Calculated properties

amorphous SiO₂ slab with 4.1 Si-bound CH₃ groups per nm² of surface, etch step (*O)2Si(CH3)2 + HCl(g) → (*O)2SiCl(CH3) + CH4(g) (HCl replacing CH3), central Si with r(Si–O) = 1.64, 1.65 Å and r(Si–C) = 1.84, 1.85 Å before reaction, scissile bond 1.84 Å, A_cell = 1.45 nm²; r2SCAN+rVV10 (remark: one patch of a glass that a learned potential made; one site of one small amorphous model); vacuum-aligned HOMO level of the starting slab: -7.25 eV; energy of the lowest unoccupied state of the initial slab, referenced to vacuum: -1.11 eV; Δμ⊥ per cell (initial surface → TS, outward positive): -0.70 e Å